Calculated properties

Formula, Symmetry, System, Functional, Remark, Isotropic ¹⁷O hyperfine coupling a [MHz], Axial ¹⁷O hyperfine coupling b (A∥ = a + 2b) [MHz], Quadrupole coupling eQVzz/h of ¹⁷O [MHz], Net spin on the atom (in its Voronoi cell) [electrons]
monoclinic ZrO2, -, "Ga at the Zr position (Ga_{Zr}), charge 0, spin 1/2, about C1 symmetry, nucleus: O with 1 Ga at 1.91 Å and 2 Zr at 2.03 to 2.15 Å, 2.74 Å from the atom with the most spin", DD-PBE0 on HSE06 geometries, "a lower, rearranged state exists", -3.57, -4.06, -2.30, 0.021
m-HfO2, -, "defect pair of Si at the Hf position and a Cu interstitial defect (Si_{Hf}–Cu_{i}), charge +2, spin 1/2, about C1 symmetry, nucleus: O with 1 Si at 1.84 Å, 1 Cu at 1.91 Å and 2 Hf at 2.40 to 2.42 Å, 1.91 Å from the atom with the most spin", DD-PBE0 on HSE06 geometries, -, -30.7, -18.3, 5.01, 0.099
α-Al2O3, R-3c, "Zn on Al's site next to interstitial Cu, charge +1, spin 1/2, about C1 symmetry, nucleus: O with 4 Al at 1.91 to 2.10 Å and 1 Cu at 1.97 Å, 1.97 Å from the atom with the most spin", PBEsol on HSE06 geometries, -, -25.9, -15.4, 2.08, 0.087